DFT results

In vacancy in the interfacial region of pseudomorphic In₀.₅Ga₀.₅As on InP(001), 8.1 Å into the In0.5Ga0.5As from interface 1, at a site bonded to 4 As by HISS (remark: one site in one model; the defect moves or rebonds away from this site; not converged with the cell's size; the same calculation in HSE06 missed its lab check) -> defect effective U parameter centered on charge state +2 -0.39 eV, defect effective U parameter centered on charge state +1 0.98 eV, defect effective U parameter centered on charge state 0 -0.80 eV
As_Al near the Al₂O₃/In₀.₅Ga₀.₅As(001) heterointerface on the cation-terminated face, 3.2 Å into the amorphous Al2O3 from interface 1, the upper cation-terminated (001) face of In0.5Ga0.5As against Al2O3, at a site bonded to 4 O by HSE06 hybrid DFT (remark: one site in one model; not converged with the cell's size; this method missed its lab check) -> defect effective U parameter centered on charge state +1 -2.18 eV
interstitial hydrogen close to the interface between Al₂SiO₅ and GaN(0001), 0.3 Å into the GaN from interface 2, the N face, (000-1), of GaN against Al2SiO5, bonded to 1 N at charge +1, bonded to 1 Si at charge -1 by HISS (remark: one site in one model; the H stays a proton, with its electrons on the stack's own atoms; the same calculation in HSE06 missed its lab check) -> defect effective U parameter centered on charge state 0 -1.22 eV
interstitially incorporated H close to where the HfO₂/SiO₂ stack meets a strained Si₀.₇₅Ge₀.₂₅(001) layer pseudomorphic to Si, 0.6 Å into the amorphous SiO2 from interface 4, the lower (001) face of Si0.75Ge0.25 against SiO2, bonded to 2 Si at charge +1, bonded to 1 Si at charge -1 by r2SCAN meta-GGA (remark: one site in one model; its depth differs with its charge; the same calculation in HSE06 missed its lab check) -> defect effective U parameter centered on charge state 0 0.27 eV
an Al vacancy near the interface of SiO2 on the polar faces of Al0.25Ga0.75N, 5.9 Å into the Al0.25Ga0.75N from interface 1, the metal face, (0001), of Al0.25Ga0.75N against SiO2, at a site bonded to 4 N by HISS (remark: one site in one model; the defect moves or rebonds away from this site; includes a wider rearrangement of the stack; not converged with the cell's size; an unsure charge correction; the same calculation in HSE06 missed its lab check) -> defect effective U parameter centered on charge state +3 0.80 eV
oxygen interstitial near the heterointerface of an amorphous Al₂O₃ film on amorphous InGaZnO₄, 0.9 Å into the amorphous Al2O3 from interface 2, bonded to 2 O at charge +2, bonded to 3 Al at charge -2 by r2SCAN meta-GGA (remark: one site in one model; not converged with the cell's size; its depth differs with its charge; the same calculation in HSE06 missed its lab check) -> defect effective U parameter centered on charge state 0 0.95 eV
Si vacancy defect near the (001) Si/HfSiO₄ interface, 0.4 Å into the Si from interface 1, the upper (001) face of Si against HfSiO4, at a site bonded to 2 O + 2 Si by TASK (remark: one site in one model; includes a wider rearrangement of the stack; not converged with the cell's size; the same calculation in HSE06 missed its lab check) -> defect effective U parameter centered on charge state -1 -0.41 eV
Ge vacancy defect near the (001) Ge/Al₂O₃ interface, 3.3 Å into the Ge from interface 1, the upper (001) face of Ge against Al2O3, at a site bonded to 4 Ge by TASK (remark: one site in one model; not converged with the cell's size; the same calculation in HSE06 missed its lab check) -> defect effective U parameter centered on charge state -3 0.31 eV
near-interface V_Si at SiO₂/relaxed Si₀.₇₅Ge₀.₂₅(001), 7.9 Å into the Si0.75Ge0.25 from interface 1, at a site bonded to 1 Ge + 3 Si by r2SCAN meta-GGA (remark: one site in one model; the same calculation in HSE06 missed its lab check) -> defect effective U parameter centered on charge state +1 0.30 eV
Si vacancy defect near the (111) Si/Si₃N₄ interface, 4.6 Å into the Si from interface 1, at a site bonded to 4 Si by TASK (remark: one site in one model; a nearby site is lower; a lower state of another sort isn't counted; not converged with the cell's size; the same calculation in HSE06 missed its lab check) -> defect effective U parameter centered on charge state -1 0.48 eV
N_O substitutional defect near the Al₂O₃/Al₀.₂₅Ga₀.₇₅N(0001) interface, 2.9 Å into the amorphous Al2O3 from interface 2, the N face, (000-1), of Al0.25Ga0.75N against Al2O3, at a site bonded to 3 Al by HISS (remark: one site in one model; not converged with the cell's size; its depth differs with its charge; the same calculation in HSE06 missed its lab check) -> defect effective U parameter centered on charge state +1 -1.89 eV
interstitial H near the interface of SiO2 on 4H-SiC(11-20), 4.3 Å into the amorphous SiO2 from interface 1, bonded to 1 O at charge +1, bonded to 1 Si at charge -1 by HSE06 hybrid DFT (remark: one site in one model; its rebonding leaves an atom further out short of a bond; the H stays a proton, with its electrons on the stack's own atoms; not converged with the cell's size; this method missed its lab check) -> defect effective U parameter centered on charge state 0 -0.57 eV